Calculated properties

Calculations on Na(100) on PtO2(110) with r2SCAN+rVV10 (remark: this method failed a lab check: work of separation) yield an interface separation energy of 3.15 J/m².
With r2SCAN+rVV10, we obtain for SnO2(100) on Ca3SiO(100), lattice match 4 an interface separation energy of 2.16 J/m², a minimum atom–atom distance between film and substrate of 2.15 angstrom and an interfacial dipole of 4.06 eV.